Calculated properties

formula & space group & method & lightness (L*) & color coordinate a* & CIELAB yellow-blue coordinate b* & C* value in CIELAB color space \\
\hline
BaPtAl & P4/nmm & r²SCAN+rVV10 & 82 & -1 & 15 & 15 \\
NaAuIn$_{2}$ & Cmcm & DFT-r2SCAN & 82 & 2 & 1 & 2 \\
L21 Co$_{2}$HfSi & - & DFT-r2SCAN & 74 & -4 & -3 & 5 \\
SrMg$_{9}$Zn$_{3}$ & C2/m & DFT-r2SCAN & 92 & 0.00 & 0.00 & 0.00 \\
ScMo2 & Fd-3m & DFT-r2SCAN & 85 & -2 & 4 & 5 \\
Nb$_{2}$WMn & P4/mmm & DFT-r2SCAN & 81 & 1 & 2 & 3 \\
GdFe2Si2 & I4/mmm & DFT-r2SCAN & 73 & 1 & 4 & 5 \\
SmTe3 & Cmcm & r²SCAN+rVV10 & 73 & 16 & 17 & 24 \\
Ca3Ag4Ga4 & Immm & DFT-r2SCAN & 84 & 2 & 6 & 6 \\
Ca$_{2}$Rh$_{3}$Ir$_{2}$B$_{4}$ & Fmmm & DFT-r2SCAN & 74 & 3 & 1 & 4 \\
HfTaNb$_{3}$ & Cmcm & DFT-r2SCAN & 74 & 10 & -1 & 10 \\
Y$_{2}$Mn$_{2}$B$_{2}$C & C2/m & DFT-r2SCAN & 73 & -1 & 0.00 & 1 \\
MgZr6Zn5 & Immm & DFT-r2SCAN & 80 & 0.00 & 1 & 1 \\
TaVMn$_{2}$ & P4/mmm & DFT-r2SCAN & 83 & 1 & 0.00 & 1 \\
Hf4C2As & Cmcm & DFT-r2SCAN & 71 & 4 & 4 & 6 \\
BaLa$_{2}$Te$_{3}$ & Immm & r²SCAN+rVV10 & 39 & 16 & -16 & 22 \\
Sc$_{3}$Pd$_{3}$Zn$_{2}$ & P6$_{3}$/mcm & DFT-r2SCAN & 80 & 1 & 14 & 14 \\
Ir$_{3}$Zn & C2/m & DFT-r2SCAN & 86 & -1 & 5 & 5 \\
BaLaPt$_{10}$ & Pmmm & DFT-r2SCAN & 84 & -2 & 3 & 3 \\
MgAgAu$_{2}$Zn$_{2}$ & P$\bar{3}$m1 & DFT-r2SCAN & 93 & 0.00 & 8 & 8 \\
Zr3Pd2Cu & P4/mmm & DFT-r2SCAN & 81 & -1 & 31 & 31 \\
LaNi$_{2}$Ge & P6$_{3}$/mmc & DFT-r2SCAN & 76 & 0.00 & 7 & 7 \\
Zr$_{4}$AgAu$_{3}$ & P4mm & DFT-r2SCAN & 79 & -2 & -3 & 4 \\
Ba2LaFe2O7 & I4/mmm & r²SCAN+U & 44 & 1 & -8 & 8 \\
Ir2GeSb & Pmc21 & DFT-r2SCAN & 76 & -1 & 1 & 2 \\
CuMnS$_{2}$ & P$\bar{4}$m2 & DFT-r2SCAN & 44 & -8 & -22 & 24 \\
HfNiPdSn & F$\bar{4}$3m & DFT-r2SCAN & 73 & 6 & 3 & 6 \\
PtCu5Zn6 & Immm & DFT-r2SCAN & 89 & 6 & 28 & 28 \\
Ag$_{2}$BeSnTe$_{4}$ & I$\bar{4}$2m & r²SCAN+rVV10 & 61 & 0.00 & -3 & 3 \\
BaIrAgGe & P4/nmm & DFT-r2SCAN & 72 & 3 & 10 & 11 \\
YAu$_{2}$Zn & Fm$\bar{3}$m & DFT-r2SCAN & 88 & -3 & 18 & 18 \\
Hf$_{2}$Ti$_{2}$N$_{3}$ & C2/m & DFT-r2SCAN & 76 & -1 & -5 & 5 \\